RPBE predicts that Ti occupying W sites at the (211) twin boundary of C11b WSi2 (one segregated atom for every 0.85 nm² of boundary) (remark: not checked against measurements) has an energy change on moving the solute from a substitutional site in bulk WSi2 to the most stable segregation site of -0.32 eV.